DFT results

L12 TaRh3; r²SCAN; Ta phonon band center: 124 cm^-1; Rh phonon band center: 180 cm^-1
FeTiSbO6 (P42nm), T = 600 K; r2SCAN+U; lattice thermal conductivity (kL): 6.7 W m-1 K-1; lattice contribution to thermal conductivity in the isotopically pure limit: 6.7 W m-1 K-1; lattice contribution to the thermal conductivity with 100 nm grains: 5.1 W m-1 K-1; lattice thermal diffusivity αL: 1.9 mm²/s; CV: 3.49 MJ/(m³ K); anharmonic phonon linewidth as a percentage of phonon frequency (weighted by heat capacity): 3.9
NaScSi2O6 pyroxene, hole carriers; r2SCAN + spin-orbit coupling; thermoelectric power at 300 K and a carrier density of 1e+18 cm⁻³: 601 μV K⁻¹; thermoelectric power at 300 K and a carrier density of 1e+19 cm⁻³: 404 μV K⁻¹; thermoelectric power at 300 K and a carrier density of 1e+20 cm⁻³: 216 μV K⁻¹; thermoelectric power at 300 K and a carrier density of 1e+21 cm⁻³: 87 μV K⁻¹
Ba2SrTi3O9 (Cmm2); r²SCAN (remark: has imaginary modes; without LO-TO splitting); ω_max(Γ): 752 cm^-1
Bi3SbS6 (P21/m), electrons; r2SCAN + spin-orbit coupling (remark: The undoped crystal's own electrons and holes change the coefficient by 10 μV/K or more up to 10¹⁸ per cm³ at 900 K, and the second set's often at heavier doping and lower temperature too. Those values hang on the gap, and on giving electrons and holes the same relaxation time. r2SCAN usually makes a gap too narrow. HSE06 gives these bands a gap of 1.19 eV); largest ratio of power factor to scattering time at 300 K: 5.5 ×10¹⁰ W/(m K² s); largest ratio of power factor to scattering time at 600 K: 9.8 ×10¹⁰ W/(m K² s); largest ratio of power factor to scattering time at 900 K: 14 ×10¹⁰ W/(m K² s)
Sr2HfO4 (P42/ncm); r²SCAN; one-dimensional r.m.s. amplitude of vibration of strontium atoms at 0 K: 0.041 Å; one-dimensional r.m.s. amplitude of vibration of hafnium atoms at 0 K: 0.027 Å; one-dimensional r.m.s. amplitude of vibration of oxygen atoms at 0 K: 0.062 Å
SmZrF7 (P21/c); r²SCAN; mean onsite force constant of the samarium atoms: 267 N/m; mean onsite force constant of the zirconium atoms: 474 N/m; mean onsite force constant of the fluorine atoms: 116 N/m
In4As3P (P-43m); r2SCAN+rVV10 and r2SCAN; largest longitudinal component of the piezoelectric stress tensor in any direction: 0.07 C/m²; maximum longitudinal piezoelectric coefficient d33*: 0.8 pC/N; max. piezo charge constant d (shear mode): 1.4 pC/N; hydrostatic piezoelectric strain coefficient (magnitude): 0.0 pC/N; maximum longitudinal piezoelectric voltage coefficient: 6.2 mV m/N; maximum k_t²: 0.0 %